Within r2SCAN+U, Mn5Fe(PO4)6 in P1 is found to have a hull distance of 48 meV/atom and a calculated density of 3.47 g/cm³. Na2CuNiF6 in P21/c was studied in r2SCAN+U, where its V/N equals 11 Å^3/atom. intermetallic Sc4CoRu in P4/mmm was studied in DFT-r2SCAN, where its V/N equals 20 Å^3/atom. Within r2SCAN+rVV10, potassium cadmium plutonium sulfide (K2CdPuS4) in P2/m is found to have a magnetization of 0.23 T. Within DFT-r2SCAN, intermetallic Ca5La in Amm2 is found to have a magnetization of 0.039 T and a spin polarization ratio at the Fermi level of 24 %. Within r2SCAN+U+rVV10, cesium lead copper chloride (CsPb3Cu4Cl12) in R32 is found to have a magnetization of 0.019 T and a spin polarization ratio at the Fermi level of -100 %. Within r2SCAN+rVV10 shifted to the HSE06 gap, K6SI2Cl2 in C2/m is found to have a refractive index n along [010] at λ = 589 nm of 1.65, a principal refractive index at 589 nm (30° from a) of 1.66 and a n (λ = 589 nm, E at 50° to c) of 1.68. zinc gallium chromium selenide (ZnGaCr4Se8) in F-43m was studied in DFT-r2SCAN, where its density of electronic states at εF equals 0.38 per eV per atom. Within DFT-r2SCAN, intermetallic Nb5Ru in P4/mmm is found to have a Nb–Ru nearest-neighbor distance of 2.78 Å and a minimum Nb–Nb interatomic distance of 2.83 Å. Within DFT-r2SCAN, strontium platinum gallium germanide (Sr3PtGa3Ge2) in P-62m is found to have a position of the reflectivity dip of 420 nm and a dip reflectance of 44 %. Within DFT-r2SCAN, LiPbClF2 in Cmcm is found to have an n-type DOS effective mass of 1.2 m_e, an effective DOS Nc (T = 300 K) of 3.2e+19 per cm³, an E_CB2 − E_CB1 of 0.37 eV, a mh of 2.7 m_e, a mdh* of 12 m_e and an effective density of states at the valence band edge at 300 K of 9.8e+20 per cm³. K3Rh(C2O4)2Cl2·4H2O in C2/m was studied in DFT-r2SCAN, where its second-order elastic constant C46 equals 2.0 GPa. Within r2SCAN+U, manganese chromium oxide (MnCr3O8) in Cmc21 is found to have an n-type DOS effective mass of 5.3 m_e, an effective DOS Nc (T = 300 K) of 3.1e+20 per cm³, an energy separation to the next conduction band of the same spin of 0.00 eV, an energy distance to the bottom of the conduction band of opposite spin of 1.70 eV, a mh of 3.8 m_e and a mdh* of 4.5 m_e. Within DFT-r2SCAN, intermetallic FeNi14Ir in Amm2 is found to have an EFG tensor eigenvalue Vzz for Fe of -3.30 ×10²¹ V/m² and an electric field gradient asymmetry η at the iron nucleus of 0.02. Within DFT-r2SCAN, ScB12C2 in Imma (remark: metallic, and in good metals electrons carry most of the heat) is found to have a bulk modulus divided by modulus of rigidity of 0.99, a speed of sound (longitudinal) of 13.8 km/s, a shear wave velocity of 9.04 km/s, an average sound speed v_avg of 9.91 km/s, a ΘD of 1521 K and a minimum lattice thermal conductivity of 4.7 W/m-K. cesium potassium lutetium iodide (Cs2KLuI6) in Fm-3m was studied in r2SCAN+rVV10 shifted to the HSE06 gap, where its direct optical absorption onset E_onset at 10 μm⁻¹ equals 4.91 eV, its direct absorption coefficient at 589 nm equals 0.00 per μm and its ideal solar cell efficiency η (thickness L = 0.5 μm, direct absorption) equals 0.0 %. Within DFT-r2SCAN, hafnium chromium germanide (HfCr3Ge2) in P63/mmc is found to have a volume-normalized absorption cross section of a small nanosphere in water (400–700 nm) of 11 μm²/μm³ and a volume-normalized absorption cross section of a small nanosphere in water (700–1350 nm) of 3.8 μm²/μm³. Within DFT-r2SCAN, Sc3Ru3BP2 in P-62m is found to have a perceptual lightness L* of 78, a CIE 1976 a* coordinate of 0.00, a CIELAB b* of 5 and a C* of 5. intermetallic Ti9ZnIn2 in P4/mmm was studied in DFT-r2SCAN, where its Im ε_inter at ħω = 3 eV equals 15 and its Im ε_inter at ħω = 5 eV equals 6.0. PdGeAs4 in P21/c was studied in DFT-r2SCAN, where its EFG tensor eigenvalue Vzz for Ge equals -0.98 ×10²¹ V/m², its electric field gradient asymmetry η at the germanium nucleus equals 0.11, its absolute value of eQV_zz/h at the germanium nucleus equals 4.62 MHz and its maximum germanium nuclear quadrupole resonance (NQR) frequency equals 0.769 MHz. EuSeO4 in Cmcm was studied in DFT-r2SCAN, where its formation energy equals -1.7 eV/atom. magnesium molybdenum oxide (MgMo2O4) in Cm was studied in r2SCAN+U shifted to the HSE06 gap, where its long-wavelength refractive index equals 2.27, its ε∞ equals 5.16, its real part of the complex refractive index at 589 nm equals 2.39, its zero-frequency electronic birefringence Δn(0) equals 0.106, its Δn at 589 nm equals 0.133 and its direct optical absorption onset E_onset at 1 μm⁻¹ equals 2.68 eV. Within r2SCAN+U, calcium manganese oxide (CaMn2O6) in C2/m is found to have a hull distance of 176 meV/atom and a calculated density of 3.85 g/cm³. TiCoP in Pnma was studied in DFT-r2SCAN, where its average Bader volume of Ti equals 9.2 Å³, its average Bader volume of Co equals 11.1 Å³ and its average Bader volume of P equals 15.6 Å³.